DFT results

formula, symmetry, case, method, result, measured
cubic perovskite NaTaO3, -, -, B3LYP, calculated minimum direct energy gap 4.822 eV; Hill shear modulus 118.6 GPa; Hill-averaged Young's modulus 298.6 GPa; single-crystal elastic constant C11 461.9 GPa; single-crystal elastic constant C12 78.46 GPa; single-crystal elastic constant C44 85.09 GPa, "NaTaO3 (orthorhombic perovskite, Pnma): band gap = 4.0 eV"
NaAgI6, P-1, "+1.5% biaxial strain in the (001) plane, other dimensions held", GLLB-SC, calculated minimum direct energy gap 0.810 eV, -